the gas-phase reaction TiI3 → TiI2 + I by a collision-limit estimate on r2SCAN-D4//PBE0-D3(BJ) (remark: not checked against measurements) → log10(k∞,max/s⁻¹) at 200 °C -16.5, log10(k∞,max/s⁻¹) at 300 °C -10.8, log10(k∞,max/s⁻¹) at 400 °C -6.7
gas-phase reaction Nb(O)H3 → Nb(O)H2 + H by a collision-limit estimate on ωB97M-V//PBE0-D3(BJ) (remark: not checked against measurements) → log10(k∞,max/s⁻¹) at 200 °C -14.4, log10(k∞,max/s⁻¹) at 300 °C -8.9, log10(k∞,max/s⁻¹) at 400 °C -5.0
gas-phase reaction MoO(OiPr)4 → MoO(OiPr)3 + OiPr by a collision-limit estimate on ωB97M(2)//PBE0-D3(BJ) (remark: not checked against measurements) → log10(k∞,max/s⁻¹) at 200 °C -10.6, log10(k∞,max/s⁻¹) at 300 °C -5.0, log10(k∞,max/s⁻¹) at 400 °C -1.1
the gas-phase reaction Cu(dmamp)2 → Cu(dmamp) + dmamp, dmamp: 1-dimethylamino-2-methyl-2-propoxo by a collision-limit estimate on ωB97M-V//PBE0-D3(BJ) (remark: not checked against measurements) → log10(k∞,max/s⁻¹) at 200 °C -17.9, log10(k∞,max/s⁻¹) at 300 °C -11.0, log10(k∞,max/s⁻¹) at 400 °C -6.1
gas-phase reaction AlMe2(NHEt) → AlMe2 + NHEt by a collision-limit estimate on ωB97M(2)//PBE0-D3(BJ) (remark: not checked against measurements) → log10(k∞,max/s⁻¹) at 200 °C -28.8, log10(k∞,max/s⁻¹) at 300 °C -20.4, log10(k∞,max/s⁻¹) at 400 °C -14.6
gas-phase reaction NiCl2(tmeda) → NiCl(tmeda) + Cl, tmeda: tetramethylethylenediamine by a collision-limit estimate on ωB97M-V//PBE0-D3(BJ) (remark: not checked against measurements) → log10(k∞,max/s⁻¹) at 200 °C -22.5, log10(k∞,max/s⁻¹) at 300 °C -15.6, log10(k∞,max/s⁻¹) at 400 °C -10.7
the gas-phase reaction AsMe2(NEtMe) → AsMe2 + NEtMe by a collision-limit estimate on CCSD(T)//PBE0-D3(BJ) (remark: not checked against measurements) → log10(k∞,max/s⁻¹) at 200 °C -6.6, log10(k∞,max/s⁻¹) at 300 °C -2.0, log10(k∞,max/s⁻¹) at 400 °C 1.2
gas-phase reaction Si(NMe2)3(OSiH3) → Si(NMe2)3 + OSiH3 by a collision-limit estimate on CCSD(T)//PBE0-D3(BJ) (remark: not checked against measurements) → log10(k∞,max/s⁻¹) at 200 °C -45.6, log10(k∞,max/s⁻¹) at 300 °C -34.2, log10(k∞,max/s⁻¹) at 400 °C -26.2
gas-phase reaction [AlMe2F]2 → 2 AlMe2F by a collision-limit estimate on PBE0-D3(BJ) (remark: not checked against measurements) → log10(k∞,max/s⁻¹) at 200 °C 0.8, log10(k∞,max/s⁻¹) at 300 °C 4.2, log10(k∞,max/s⁻¹) at 400 °C 6.6
gas-phase reaction CrO2(NEtMe)2 → CrO2(NEtMe) + NEtMe by a collision-limit estimate on r2SCAN-D4//PBE0-D3(BJ) (remark: not checked against measurements) → log10(k∞,max/s⁻¹) at 200 °C -6.8, log10(k∞,max/s⁻¹) at 300 °C -2.1, log10(k∞,max/s⁻¹) at 400 °C 1.3
gas-phase reaction Nb(tBu)F4 → NbF4 + tBu by a collision-limit estimate on ωB97M(2)//PBE0-D3(BJ) (remark: not checked against measurements) → log10(k∞,max/s⁻¹) at 200 °C -3.3, log10(k∞,max/s⁻¹) at 300 °C 0.6, log10(k∞,max/s⁻¹) at 400 °C 3.3
gas-phase reaction Ti(NMe2)3(O2CH) → Ti(NMe2)3 + O2CH by a collision-limit estimate on ωB97M-V//PBE0-D3(BJ) (remark: not checked against measurements) → log10(k∞,max/s⁻¹) at 200 °C -33.2, log10(k∞,max/s⁻¹) at 300 °C -24.0, log10(k∞,max/s⁻¹) at 400 °C -17.6
the gas-phase reaction GeF2Cl2 → GeFCl2 + F by a collision-limit estimate on r2SCAN-D4//PBE0-D3(BJ) (remark: not checked against measurements) → log10(k∞,max/s⁻¹) at 200 °C -36.7, log10(k∞,max/s⁻¹) at 300 °C -27.2, log10(k∞,max/s⁻¹) at 400 °C -20.6
the gas-phase reaction RuCl3 → RuCl2 + Cl by a collision-limit estimate on PBE0-D3(BJ) (remark: not checked against measurements; spin-orbit coupling is treated only roughly) → log10(k∞,max/s⁻¹) at 200 °C -11.5, log10(k∞,max/s⁻¹) at 300 °C -6.8, log10(k∞,max/s⁻¹) at 400 °C -3.5
gas-phase reaction AlMe2(OCH2CF3) → AlMe2 + OCH2CF3 by a collision-limit estimate on CCSD(T)//PBE0-D3(BJ) (remark: not checked against measurements) → log10(k∞,max/s⁻¹) at 200 °C -37.5, log10(k∞,max/s⁻¹) at 300 °C -27.5, log10(k∞,max/s⁻¹) at 400 °C -20.6
gas-phase reaction MgCp(OtBu) → MgCp + OtBu by a collision-limit estimate on ωB97M-V//PBE0-D3(BJ) (remark: not checked against measurements) → log10(k∞,max/s⁻¹) at 200 °C -25.9, log10(k∞,max/s⁻¹) at 300 °C -18.0, log10(k∞,max/s⁻¹) at 400 °C -12.4